Computed values

silicon carbide (SiC) (No. 186), shear displacement of 1/3[21̄1̄0] across the (0001) slip plane, n-type 4H, shuffle set, electron carrier density 10×10²⁰ e⁻/cm³; LDA on r²SCAN geometries (remark: not checked against measurements); unstable stacking fault energy γ_usf with in-plane relaxation also allowed 3379 mJ/m²